Simulation summary

| Crystal | Symmetry | System | Functional | Remark | Result |
|---|---|---|---|---|---|
| zinc blende CdTe | F-43m | Cu interstitial | HSE06 hybrid DFT | - | closest copper–tellurium distance, charge state +1 2.64 Å |
| alpha-MoTe₂ | - | substitutional Cu impurity at the Mo site | HSE06 hybrid DFT | this charge state isn't settled | closest copper–tellurium distance, charge state -2 2.50 Å; Cu dopant offset from the lattice site at q = -2 1.00 Å; closest copper–tellurium distance, charge state -4 2.49 Å; Cu dopant offset from the lattice site at q = -4 1.01 Å |